DFT results

r²SCAN run on orthorhombic KNa2CuGe3Si (space group Pmn2_1), neutral Cu vacancy finished: change in total cell magnetization due to one vacancy = 0.00 Bohr magnetons
r²SCAN run on trigonal CdGeTeO6 (space group P312), neutral O vacancy finished: change in total cell magnetization due to one vacancy = 0.00 Bohr magnetons
r2SCAN+rVV10 run on orthorhombic Bi2Te3 (space group Fddd), neutral Bi vacancy finished: change in total cell magnetization due to one vacancy = 0.00 Bohr magnetons
r2SCAN+rVV10 run on AgCrSe2 (space group R3m), neutral Ag vacancy finished: change in total cell magnetization due to one vacancy = 0.04 Bohr magnetons
r²SCAN run on NbIrSn (space group F-43m), neutral Ir vacancy finished: change in total cell magnetization due to one vacancy = 0.00 Bohr magnetons
r²SCAN run on BaCd4Al12S21 (space group Fmm2), neutral Cd vacancy finished: change in total cell magnetization due to one vacancy = 0.00 Bohr magnetons
r²SCAN run on tetragonal LuScTi4Ni8Pd10 (space group P4mm), neutral Ti vacancy finished: change in total cell magnetization due to one vacancy = 0.00 Bohr magnetons
r2SCAN+rVV10 run on W6MoSe6S8 (space group R3), neutral Mo vacancy finished: change in total cell magnetization due to one vacancy = 0.00 Bohr magnetons